Compound & Space group & Case & Theory & Remark & Result \\
\hline
Sc2B & R-3m & on the lattice of Y2B & SOGGA & - & DOS within ~0.2 eV of EF 1.003 states/eV per atom; ⟨vF⟩ 2.009 10⁵ m/s \\
MgKRbCl4 & I4mm & - & PET-OMat-S (machine-learned potential) & - & bulk elastic modulus 21 GPa \\
Ba4Ge2SeS7 & P1 & - & PET-OMat-S (machine-learned potential) & - & bulk elastic modulus 25 GPa \\
ZnBeSeTe & R3m & - & PET-OMat-S (machine-learned potential) & - & softest optical mode frequency at q = 0 (negative if unstable) 60.71 cm⁻¹; average lattice thermal conductivity at room temperature 17.61 W/mK; in-plane (⊥ c) lattice thermal conductivity at room temperature 18.82 W/mK; lattice thermal conductivity parallel to c (300 K) 15.19 W/mK; average lattice thermal conductivity of the isotopically pure crystal at room temperature 18.99 W/mK \\
ZnRuNb & P63/mmc & - & MACE-MPA-0 (machine-learned potential) & - & cell volume per atom 15.1 Å³/atom \\
N & P63/mmc & +4.5% uniaxial strain along [11-20] & PET-OMAD-S+D3(BJ) (machine-learned potential) & doubtful: it relaxed to a cell whose proportions differ from the given one's by over 8% & strain energy Es 0.721 meV atom⁻¹; uniaxial stress σ (positive in tension) 0.214 GPa \\
ordered Hg0.2Zn0.8S & I-4 & +1.6% biaxial strain in the (001) plane & DFT-PBEsol & - & softest optical mode frequency at q = 0 (negative if unstable) 56.74 cm⁻¹ \\
RbAgSb2S4 & C2 & - & DFT-PBEsol & - & softest optical mode frequency at q = 0 (negative if unstable) -45.68 cm⁻¹ \\